First-principles data

DFT-r2SCAN run on ordered CsK₁.₅Na₀.₅H₂Cl (space group C2) finished: Cl-site bond length averaged over the 2 nearest neighbours = 3.016 Å
r2SCAN+D3(BJ) run on CuCl₃ (space group C2/m) (remark: not the ground state) finished: Cl-site bond length averaged over the 2 nearest neighbours = 2.330 Å